Simulation summary

When orthorhombic Ru2Si (Pnma) (Si-rich by 0.2 at.%) is calculated with RPBE + dilute-defect thermodynamics (remark: the same calculation in r2SCAN missed its lab check on diffusion in compounds), the effective activation energy at 300 °C of diffusion by the Ru vacancy, formation plus migration (along a) is 2.71 eV and the effective activation energy at 300 °C of diffusion by the Si vacancy, formation plus migration (along a) is 5.38 eV.